When the reaction O-H* + O-Ti(C5Me5)(OMe)2* → (O)2Ti(C5Me5)(OMe)* + MeOH (later ligand exchange; following O-H* + Ti(C5Me5)(OMe)3 → O-Ti(C5Me5)(OMe)2* + MeOH; the grafted Ti is bonded to one O of the surface) on amorphous SiO2 with 4.1 OH per nm² (1.45 nm² cell) is calculated with r²SCAN+rVV10 (remark: one patch of a glass that a learned potential made), the highest occupied level of the slab relative to the vacuum level before the reaction is -5.58 eV, the lowest unoccupied energy level of the starting slab with respect to vacuum is -2.23 eV, the change in the slab's outward dipole per supercell on going from the initial surface to the saddle point is 0.13 e Å and the TS partial charge on the reacting H atom (Hirshfeld partitioning) is 0.09 e.